- diffusion of the interstitial N along the (101) twin boundary in MnP-type NiSi: GGA-PBEsol (remark: not checked against measurements; some host atoms leave their sites in the lowest form) defect segregation energy with respect to bulk NiSi (negative = bound) -1.54 eV